First-principles data

crystal  space group  method  crystal density [g/cm^3]  E_hull (compound itself excluded from the hull) [meV atom⁻¹]  E_coh per atom [eV atom⁻¹]  N(E_F) [per eV per atom]
CuLi6Pt2  P6/mmm  r2SCAN  6.83  2  3.13  0.27